First-principles data

CoMoN2 (P63/mmc), (10-14) surface, no spin / GGA-PBEsol / work function 4.55 eV
Si₃VW₄ (I4/mcm), (101) slab / r²SCAN / work function 4.52 eV
HfFe4P2 (P42/mnm), (301) surface / r²SCAN / work function 4.31 eV
Cu₂RuTi₂ (I4/mmm), (105) slab / DFT-LDA / work function 4.59 eV
FeTe2 (Pnma), (301) surface, no spin / r²SCAN+rVV10 / work function 5.08 eV
LuRu₄Sn₂V (P4/mmm), (312) slab / r²SCAN / work function 4.01 eV
OSc₄ (Cmce), (010) slab / r²SCAN / work function 3.49 eV
ScTi2N2 (Immm), (103) surface / r²SCAN / work function 3.05 eV